{"compound": "substitutional fluorine impurity (F_O) in amorphous InGaZnO4", "system": "at an O site originally bonded to Ga at 1.84 Å, Ga at 1.88 Å, Zn at 2.03 Å", "method": "DD-PBE0", "remark": "a learned potential made the glass; not checked against measurements; one site in one model; includes a lasting rearrangement of the glass", "trap depth Ec − Et (+/-) [eV]": -0.73}